Relaxed structures from a DFT study of S on Zn's site at the S core of the 30° Shockley partial in ZnS (F-43m)

They can include metastable forms and reference structures, such as a clean host or a free molecule. Learned potentials proposed many of the starting structures, and made any amorphous part.

The defect in the dipole's cell (S289Zn287, charge +3, net moment 1 μB), relaxed in r2SCAN:
576
Lattice="20.4859 -18.6917 0.9476 19.2474 18.6917 -1.1336 0 0 15.2456" pbc="T T T"
Zn 12.668 9.691 -0.477
Zn 25.891 9.752 -0.516
S 12.694 12.04 -0.47
S 25.886 12.07 -0.467
S 21.544 5.833 -0.37
Zn 17.103 6.584 -0.378
Zn 23.728 6.635 -0.424
S 17.093 8.917 -0.408
S 23.704 8.955 -0.437
Zn 19.296 9.707 -0.397
S 19.311 12.04 -0.374
Zn 14.913 12.802 -0.393
Zn 21.509 12.838 -0.397
Zn 21.62 3.513 -0.289
S 21.551 15.171 -0.329
Zn 17.182 15.935 -0.299
S 17.558 -0.434 -0.054
S 24.027 -0.401 -0.085
Zn 19.719 0.398 -0.084
Zn 26.159 0.442 -0.113
Zn 17.647 -2.774 0.114
Zn 24.214 -2.738 0.106
S 15.486 -3.637 0.237
S 28.754 -3.437 0.211
Zn 15.49 -5.971 0.292
Zn 28.74 -5.819 0.294
S 13.283 -6.692 0.409
S 11.073 -9.719 0.49
Zn 30.996 -2.773 0.537
Zn 8.836 -5.876 0.583
S 35.447 -3.546 0.627
Zn 11.013 -2.845 0.643
S 8.823 -3.55 0.684
Zn 4.497 -2.713 0.759
S 31.185 -0.399 0.813
S 37.782 -0.416 0.758
Zn 35.612 0.38 0.806
S 4.598 -0.376 0.857
Zn 2.417 0.411 0.911
Zn 8.849 0.404 0.96
S 35.747 2.709 0.991
S 9.263 2.7 1.141
Zn 4.809 3.532 1.072
Zn 31.468 3.595 1.119
S 31.442 5.892 1.194
Zn 7.1 6.623 1.21
Zn 29.258 0.627 1.317
Zn 11.528 3.369 1.338
S 29.251 2.872 1.35
S 11.546 5.742 1.362
Zn 27.012 6.676 1.361
S 13.769 8.896 1.435
S 26.999 8.982 1.379
Zn 24.784 12.842 1.448
S 10.918 -0.577 1.538
S 18.226 5.811 1.534
S 24.842 5.855 1.479
Zn 13.752 6.55 1.462
Zn 20.424 6.603 1.534
S 20.4 8.93 1.509
Zn 15.979 9.681 1.495
Zn 22.593 9.725 1.474
S 16.005 12.023 1.513
S 22.595 12.051 1.504
Zn 18.212 12.813 1.535
S 16.092 2.687 1.554
S 22.73 2.716 1.626
Zn 18.304 3.489 1.607
Zn 24.885 3.542 1.553
S 18.26 15.15 1.602
Zn 20.465 15.957 1.586
S 14.285 -0.564 1.792
S 20.764 -0.408 1.845
S 27.323 -0.381 1.822
Zn 16.471 0.417 1.784
Zn 22.929 0.398 1.817
S 23.081 -15.948 2.022
S 18.727 -3.529 2.034
S 25.361 -3.484 2.032
Zn 20.916 -2.741 1.994
Zn 18.707 -15.182 2.063
S 18.763 -12.85 2.139
S 25.369 -12.824 2.097
Zn 20.968 -12.059 2.099
S 20.989 -9.722 2.128
Zn 23.193 -8.944 2.117
S 23.19 -6.6 2.089
Zn 18.777 -5.867 2.113
Zn 25.395 -5.837 2.116
Zn 14.351 -2.982 2.123
Zn 27.572 -2.747 2.079
Zn 14.411 -12.065 2.23
S 27.619 -9.72 2.168
Zn 16.6 -8.993 2.198
S 16.588 -6.664 2.206
S 29.851 -6.603 2.216
S 14.394 -9.75 2.283
Zn 29.833 -8.966 2.257
Zn 12.171 -6.037 2.342
Zn 9.956 -8.974 2.413
Zn 32.078 -5.878 2.379
S 12.199 -3.724 2.392
S 32.117 -3.519 2.445
S 9.943 -6.658 2.47
Zn 34.358 -2.772 2.536
Zn 7.727 -2.744 2.598
S 5.546 -3.524 2.66
S 34.492 -0.425 2.703
Zn 32.361 0.426 2.742
Zn 38.878 0.388 2.675
S 1.324 -0.395 2.814
S 7.703 -0.41 2.783
Zn 5.572 0.446 2.812
Zn 34.698 3.515 2.91
S 32.482 2.736 3.01
S 5.903 2.758 2.987
Zn 8.149 3.492 3.046
S 8.206 5.829 3.122
Zn 30.344 6.662 3.117
Zn 10.433 6.56 3.249
S 10.453 8.918 3.223
S 12.754 2.635 3.302
Zn 28.116 3.635 3.269
S 28.134 5.923 3.257
Zn 12.665 9.684 3.332
Zn 25.889 9.746 3.297
S 12.692 12.035 3.341
S 25.885 12.064 3.34
S 14.895 5.788 3.38
S 21.542 5.827 3.441
Zn 17.102 6.58 3.434
Zn 23.725 6.63 3.389
S 17.09 8.912 3.404
S 23.703 8.95 3.374
Zn 19.292 9.703 3.416
S 19.305 12.036 3.438
Zn 14.911 12.799 3.419
Zn 21.502 12.833 3.418
S 19.425 2.706 3.529
S 26.001 2.746 3.465
Zn 14.965 3.463 3.453
Zn 21.61 3.504 3.522
S 21.536 15.165 3.486
Zn 17.18 15.934 3.517
S 10.969 -0.642 3.642
S 17.441 -0.417 3.733
S 24.031 -0.401 3.74
Zn 13.068 0.399 3.745
Zn 19.63 0.388 3.717
Zn 26.162 0.443 3.706
Zn 21.984 -15.166 3.93
S 22.021 -3.506 3.915
Zn 17.621 -2.75 3.926
Zn 24.217 -2.739 3.925
S 19.779 -15.97 3.963
S 22.059 -12.831 4.002
Zn 24.267 -12.048 4.003
S 24.302 -9.706 4.025
Zn 19.89 -8.958 4.04
S 19.876 -6.62 4.025
S 26.527 -6.583 4.032
Zn 22.075 -5.847 3.995
S 28.754 -3.436 4.022
S 15.477 -12.854 4.13
Zn 17.684 -12.074 4.058
S 17.691 -9.744 4.103
Zn 26.512 -8.938 4.065
Zn 15.471 -5.905 4.11
Zn 28.739 -5.818 4.103
S 15.447 -3.562 4.054
Zn 13.295 -9.01 4.21
S 11.076 -9.721 4.305
S 13.287 -6.695 4.252
Zn 11.043 -2.961 4.261
Zn 30.996 -2.773 4.348
Zn 8.835 -5.884 4.393
S 35.445 -3.548 4.44
S 8.829 -3.557 4.466
Zn 4.479 -2.719 4.582
S 31.186 -0.398 4.625
S 37.783 -0.417 4.579
Zn 8.883 0.388 4.629
Zn 35.612 0.379 4.622
S 4.542 -0.384 4.707
Zn 2.377 0.415 4.746
S 35.747 2.708 4.806
S 9.314 2.664 4.937
Zn 4.797 3.538 4.893
Zn 31.469 3.6 4.933
S 31.444 5.898 5.01
Zn 7.096 6.625 5.019
Zn 29.261 0.631 5.132
S 29.252 2.876 5.164
Zn 11.569 3.393 5.182
S 11.553 5.751 5.165
Zn 27.014 6.682 5.173
S 13.772 8.9 5.244
S 27.006 8.99 5.191
S 18.232 5.818 5.345
S 24.844 5.856 5.291
Zn 13.761 6.556 5.275
Zn 20.429 6.608 5.345
S 20.406 8.935 5.32
Zn 15.982 9.684 5.307
Zn 22.599 9.731 5.285
S 16.007 12.025 5.326
S 22.605 12.058 5.314
Zn 18.215 12.814 5.349
Zn 24.796 12.854 5.258
S 16.11 2.702 5.381
S 22.724 2.716 5.438
Zn 18.309 3.494 5.425
Zn 24.88 3.541 5.364
S 18.263 15.151 5.418
Zn 20.469 15.956 5.407
S 14.166 -0.436 5.606
S 20.72 -0.403 5.641
S 27.327 -0.38 5.638
Zn 16.337 0.391 5.624
Zn 22.894 0.396 5.621
S 23.07 -15.945 5.834
S 18.7 -3.51 5.849
S 25.364 -3.484 5.847
Zn 20.892 -2.734 5.806
Zn 18.707 -15.183 5.879
S 25.365 -12.819 5.91
Zn 20.97 -12.06 5.915
S 20.993 -9.723 5.943
Zn 23.196 -8.945 5.932
S 23.194 -6.601 5.905
Zn 18.764 -5.848 5.927
Zn 25.398 -5.837 5.93
Zn 14.284 -2.77 5.92
Zn 27.574 -2.746 5.893
S 18.766 -12.852 5.956
S 27.619 -9.719 5.975
Zn 16.593 -8.961 6.013
S 16.57 -6.63 6.02
S 29.852 -6.6 6.023
Zn 14.411 -12.053 6.05
S 14.394 -9.737 6.115
Zn 29.832 -8.962 6.058
Zn 12.161 -5.911 6.148
Zn 9.963 -8.952 6.222
Zn 32.079 -5.878 6.189
S 12.14 -3.594 6.158
S 9.953 -6.635 6.278
S 32.117 -3.519 6.256
Zn 34.358 -2.772 6.349
Zn 7.77 -2.718 6.404
S 5.578 -3.511 6.461
S 7.826 -0.392 6.522
S 34.491 -0.425 6.517
Zn 38.879 0.387 6.5
Zn 5.671 0.421 6.59
Zn 32.362 0.429 6.554
S 1.324 -0.398 6.655
Zn 34.699 3.52 6.724
S 5.921 2.75 6.781
S 32.483 2.739 6.823
Zn 8.162 3.479 6.834
S 8.211 5.827 6.917
Zn 30.345 6.68 6.928
Zn 10.427 6.588 7.04
S 10.452 8.939 7.026
S 12.76 2.687 7.128
Zn 28.114 3.642 7.081
S 28.137 5.931 7.068
Zn 12.669 9.691 7.142
Zn 25.895 9.757 7.106
S 25.894 12.075 7.149
S 14.906 5.814 7.194
Zn 17.113 6.593 7.244
Zn 23.728 6.636 7.2
S 17.1 8.924 7.215
S 23.709 8.956 7.185
Zn 19.302 9.712 7.227
S 12.695 12.041 7.152
S 19.319 12.045 7.25
Zn 14.914 12.802 7.231
Zn 21.518 12.842 7.229
S 19.428 2.711 7.346
S 26 2.749 7.275
Zn 14.957 3.488 7.256
Zn 21.61 3.508 7.335
S 21.545 5.831 7.254
S 21.567 15.174 7.297
Zn 17.184 15.934 7.331
S 24.019 -0.4 7.54
Zn 13.01 0.38 7.495
Zn 19.598 0.388 7.527
Zn 26.151 0.444 7.512
S 10.962 -0.531 7.565
S 17.41 -0.399 7.556
Zn 21.987 -15.168 7.749
S 22.013 -3.504 7.72
Zn 17.57 -2.73 7.738
Zn 24.209 -2.737 7.734
S 19.782 -15.971 7.777
S 22.063 -12.833 7.816
Zn 24.27 -12.048 7.82
S 24.307 -9.707 7.838
S 19.872 -6.615 7.831
S 26.531 -6.583 7.843
Zn 22.072 -5.844 7.804
S 15.383 -3.505 7.845
S 28.756 -3.437 7.833
S 15.479 -12.848 7.945
Zn 17.685 -12.065 7.869
S 17.69 -9.733 7.91
Zn 19.891 -8.952 7.851
Zn 26.516 -8.937 7.875
Zn 15.443 -5.842 7.913
Zn 28.742 -5.819 7.914
Zn 13.282 -8.948 8.022
S 11.076 -9.702 8.118
S 13.256 -6.625 8.064
Zn 11.014 -2.732 8.072
Zn 8.844 -5.857 8.198
Zn 30.997 -2.772 8.159
S 8.843 -3.542 8.275
S 35.448 -3.545 8.252
Zn 4.519 -2.712 8.388
S 31.182 -0.396 8.435
S 37.783 -0.417 8.399
Zn 9.073 0.396 8.428
Zn 35.613 0.379 8.436
S 4.631 -0.376 8.514
Zn 2.447 0.407 8.557
S 35.751 2.708 8.616
S 9.297 2.721 8.75
Zn 4.821 3.527 8.695
Zn 31.469 3.608 8.743
S 31.444 5.906 8.819
Zn 7.106 6.624 8.819
Zn 29.257 0.634 8.937
Zn 11.52 3.488 8.926
S 29.252 2.88 8.973
S 11.547 5.825 8.966
Zn 27.016 6.691 8.985
S 27.009 9 9.003
S 24.847 5.861 9.103
Zn 13.769 6.575 9.086
S 13.779 8.918 9.058
S 20.412 8.941 9.131
Zn 15.989 9.694 9.118
Zn 22.606 9.739 9.096
S 16.015 12.034 9.137
S 22.619 12.067 9.126
Zn 24.812 12.869 9.068
S 16.107 2.717 9.19
Zn 18.309 3.499 9.237
Zn 24.881 3.546 9.176
S 18.235 5.824 9.159
Zn 20.432 6.613 9.157
Zn 18.223 12.82 9.159
S 18.277 15.156 9.228
Zn 20.486 15.959 9.213
S 22.726 2.718 9.25
S 20.72 -0.404 9.44
S 27.324 -0.379 9.442
Zn 16.303 0.412 9.448
Zn 22.894 0.396 9.427
S 14.124 -0.4 9.473
S 23.091 -15.949 9.643
S 18.684 -3.508 9.646
Zn 20.88 -2.736 9.61
Zn 18.711 -15.184 9.691
S 25.375 -12.827 9.719
Zn 20.973 -12.061 9.727
Zn 23.2 -8.945 9.742
S 23.196 -6.602 9.712
Zn 18.757 -5.845 9.73
Zn 25.4 -5.837 9.739
S 25.364 -3.484 9.653
Zn 14.24 -2.733 9.735
Zn 27.574 -2.746 9.702
S 18.77 -12.852 9.763
S 20.997 -9.724 9.75
S 27.623 -9.718 9.784
Zn 16.588 -8.949 9.814
S 16.559 -6.616 9.808
S 29.854 -6.597 9.836
Zn 14.407 -12.032 9.857
S 14.386 -9.712 9.916
Zn 29.834 -8.959 9.871
Zn 9.964 -8.932 10.035
Zn 32.08 -5.875 10
Zn 12.136 -5.834 9.971
S 12.084 -3.507 9.995
S 9.948 -6.616 10.094
S 32.117 -3.516 10.067
Zn 34.358 -2.77 10.159
Zn 7.812 -2.705 10.208
S 5.611 -3.495 10.278
S 7.97 -0.372 10.34
S 34.487 -0.423 10.327
Zn 38.903 0.387 10.307
Zn 5.779 0.415 10.405
Zn 32.358 0.429 10.363
S 1.354 -0.395 10.456
Zn 34.698 3.519 10.529
S 5.935 2.75 10.595
S 32.482 2.739 10.63
Zn 8.159 3.513 10.641
S 8.211 5.853 10.733
Zn 30.346 6.684 10.738
S 10.454 8.95 10.846
Zn 12.613 0.491 10.928
S 12.687 2.773 10.882
Zn 28.116 3.645 10.89
S 28.138 5.934 10.879
Zn 10.428 6.601 10.863
Zn 25.899 9.768 10.918
S 14.897 5.801 11.009
Zn 23.729 6.64 11.011
S 17.099 8.922 11.027
S 23.712 8.962 10.997
Zn 12.671 9.699 10.955
Zn 19.301 9.712 11.037
S 12.697 12.047 10.964
S 25.904 12.088 10.966
Zn 14.916 12.806 11.042
Zn 21.521 12.844 11.038
S 26.003 2.751 11.085
Zn 14.94 3.468 11.051
Zn 21.612 3.509 11.147
S 21.547 5.833 11.065
Zn 17.105 6.588 11.054
S 19.322 12.046 11.061
S 21.576 15.178 11.108
Zn 17.186 15.936 11.137
S 19.427 2.709 11.159
S 24.026 -0.401 11.343
Zn 19.621 0.387 11.329
Zn 26.157 0.446 11.318
S 17.427 -0.41 11.358
S 22.015 -3.505 11.519
Zn 17.576 -2.747 11.548
Zn 24.212 -2.738 11.539
S 19.793 -15.971 11.587
Zn 22.001 -15.173 11.556
S 22.069 -12.836 11.626
Zn 24.278 -12.053 11.628
S 24.309 -9.71 11.649
S 19.875 -6.619 11.628
Zn 22.074 -5.846 11.61
S 15.377 -3.516 11.644
S 28.755 -3.437 11.644
S 15.48 -12.85 11.743
Zn 17.686 -12.069 11.673
S 17.693 -9.739 11.703
Zn 19.893 -8.956 11.655
Zn 26.519 -8.94 11.686
S 26.531 -6.585 11.655
Zn 15.444 -5.864 11.712
Zn 28.742 -5.819 11.727
Zn 13.277 -8.931 11.827
S 11.076 -9.697 11.927
S 13.243 -6.602 11.872
Zn 11.053 -2.702 11.949
Zn 8.853 -5.835 12.013
Zn 30.996 -2.772 11.97
S 8.875 -3.513 12.104
S 35.45 -3.542 12.062
Zn 4.529 -2.708 12.196
S 31.183 -0.397 12.246
S 37.784 -0.415 12.197
Zn 35.614 0.38 12.241
S 11.196 -0.456 12.332
S 4.671 -0.373 12.311
Zn 9.086 0.408 12.27
Zn 2.475 0.405 12.359
S 35.751 2.709 12.424
Zn 4.827 3.522 12.506
S 9.27 2.737 12.561
Zn 31.468 3.601 12.552
S 31.442 5.898 12.626
Zn 7.106 6.628 12.64
Zn 29.257 0.631 12.748
S 29.251 2.876 12.783
Zn 11.496 3.457 12.77
S 11.544 5.809 12.789
Zn 27.016 6.689 12.795
S 27.007 8.997 12.814
S 24.846 5.861 12.913
Zn 13.763 6.571 12.899
S 13.776 8.914 12.869
S 20.408 8.938 12.943
Zn 15.986 9.691 12.928
Zn 22.602 9.737 12.907
S 16.012 12.031 12.947
S 22.614 12.066 12.939
Zn 24.806 12.866 12.88
S 16.095 2.698 13.004
Zn 18.307 3.5 13.046
Zn 24.886 3.546 12.986
S 18.23 5.82 12.969
Zn 20.429 6.611 12.966
Zn 18.22 12.817 12.968
S 18.271 15.154 13.035
Zn 20.477 15.958 13.016
S 22.731 2.718 13.06
S 20.747 -0.406 13.242
Zn 22.916 0.397 13.232
S 27.323 -0.38 13.253
Zn 16.532 0.449 13.303
S 18.708 -3.526 13.441
Zn 20.899 -2.738 13.415
S 23.098 -15.951 13.456
Zn 18.712 -15.183 13.497
S 25.378 -12.83 13.533
Zn 20.972 -12.061 13.533
S 23.193 -6.602 13.521
Zn 18.768 -5.864 13.534
Zn 25.398 -5.839 13.55
S 25.362 -3.485 13.463
Zn 27.572 -2.747 13.513
S 18.768 -12.851 13.571
S 20.993 -9.723 13.559
S 27.622 -9.716 13.601
Zn 16.597 -8.977 13.613
Zn 23.198 -8.946 13.551
S 16.573 -6.647 13.597
Zn 14.306 -2.97 13.621
S 14.423 -0.593 13.572
Zn 14.409 -12.053 13.657
S 14.392 -9.736 13.702
Zn 29.834 -8.96 13.692
S 29.853 -6.598 13.651
Zn 9.963 -8.942 13.847
Zn 12.137 -5.863 13.81
Zn 32.079 -5.875 13.813
S 9.946 -6.623 13.909
S 12.096 -3.53 13.904
S 32.117 -3.516 13.879
Zn 34.358 -2.77 13.969
Zn 7.801 -2.711 14.022
S 5.603 -3.496 14.096
S 34.489 -0.423 14.136
Zn 38.892 0.389 14.107
S 1.341 -0.395 14.241
S 7.967 -0.378 14.199
Zn 5.763 0.411 14.235
Zn 32.359 0.427 14.174
Zn 34.698 3.516 14.339
S 5.928 2.745 14.418
S 32.482 2.736 14.441
Zn 8.151 3.507 14.466
Zn 30.343 6.663 14.548
S 8.21 5.845 14.555
S 12.697 2.749 14.688
Zn 28.116 3.636 14.702
S 28.134 5.924 14.689
Zn 10.434 6.578 14.694
S 10.454 8.932 14.663
S 14.896 5.799 14.816
S 26.002 2.747 14.897
Zn 14.911 3.464 14.87
S 19.436 2.709 14.966
S 13.31 -0.074 15.18
S 22.017 -3.505 15.334
S 19.788 -15.969 15.397
Zn 21.996 -15.17 15.362
S 22.064 -12.834 15.435
Zn 24.273 -12.05 15.435
S 19.873 -6.621 15.444
Zn 22.073 -5.847 15.422
Zn 17.684 -12.072 15.484
S 17.688 -9.741 15.519
S 24.305 -9.708 15.459
Zn 19.89 -8.959 15.467
Zn 26.515 -8.939 15.501
S 26.528 -6.584 15.467
S 15.477 -12.854 15.553
Zn 13.29 -9.009 15.625
